OH-terminated amorphous SiO2 (4.1 OH nm⁻²), reaction O-H* + Ru(EtCp)2 → O-Ru(EtCp)* + EtCpH (Ru(EtCp)2 = bis(ethylcyclopentadienyl)ruthenium) at a full inhibitor layer of 2,2,6,6-tetramethyl-3,5-heptanedione (enol) (bound by Hthd + OH* → C11H19O2* + H2O; 1.4 per nm²), less one molecule per cell,, simulation cell cross-section 1.45 nm² by optB88-vdW//r²SCAN+rVV10 (remark: not checked against measurements; one patch of a glass that a learned potential made; the slab has a lower form) → energy of the transition state with respect to the separated reactants 0.18 eV, ETS − EIS, with the adsorbed state as initial state (IS) 1.55 eV, reaction energy with the products still adsorbed, referenced to the separated reactants -0.76 eV, reaction energy from the separated reactants to the separated products 1.40 eV